Simulation summary

Crystal & Case & Theory & Remark & Electron barrier height for polarization directed away from the interface [eV] & Schottky barrier for electrons Φ$_{Bn}$ (P toward the contact) [eV] & Hole Schottky barrier height with polarization pointing away from the interface [eV] & Hole SBH at the interface on the head side of the polarization vector [eV] \\
\hline
a shorted capacitor of polar (Pca21) Hf0.5Zr0.5O2 (001) between Mo(110) electrodes & 8 cation planes thick, ordered alloy, bcc Mo strained to fit the film, abrupt single-domain model, polarization counted from cubic fluorite, with Sc in place of all the outermost cations and 1/2 O removed for each outermost cation at its top interface, polarized toward the top interface & RPBE on r2SCAN+rVV10 geometries & the same calculation in HSE06 missed its lab check; the film became distorted at an interface & 1.31 & 0.70 & 2.82 & 3.44 \\